Computed values

We ran DFT-PBE on ordered Zr0.5Ti0.5CrFe [#38] and found that its maximum first-shell Cr–neighbour separation r_max is 2.502 Å.
We ran DFT-PBE on V2Al [#136] (biaxially strained by -3.6% in the (001) plane) and found that its density of electronic states g(E) within roughly 0.4 eV on either side of the Fermi level is 0.936 states/eV per atom, its energy relative to the unstrained structure is 35.99 meV atom⁻¹ and its average in-plane normal stress (+ tensile, − compressive) is -12.09 GPa.